formula & functional & remark & thermochemical threshold energy at 0 K [eV] \\
\hline
gas-phase dissociative electron attachment e⁻ + Zn(NMe2)2 → Zn(NMe2)⁻ + NMe2 & B2GP-PLYP-D3(BJ)//ωB97X-D3(BJ) & not checked against measurements & 1.63 \\
gas-phase electron–IrHCl collision process yielding the IrH⁺ fragment ion, a neutral Cl atom and 2 free electrons & ωB97M-V//ωB97X-D3(BJ) & not checked against measurements & 12.22 \\